formula	symmetry	theory	ΔEf [eV per atom]
GdAg24AlRh6F48	P1	r2SCAN meta-GGA	-1.68